DFT results

Within hybrid DFT (HSE06), monoclinic vanadium(II) chloride (VCl2) (C2/m) is found to have a computed band-gap energy of 4.13 eV.

Al2PAs (R3m) was studied in HSE06@PBE, where its computed band-gap energy equals 2.08 eV.

Within DFT (PBEsol), rhombohedral CdPbSSe (R3m) (+1% biaxial strain in the (11-20) plane) is found to have a computed band-gap energy of 0.47 eV.

Within HSE06@PBE, monoclinic Ge3Se4Sn (Pm) (+1.5% uniaxial strain along [010]) is found to have a computed band-gap energy of 1.09 eV.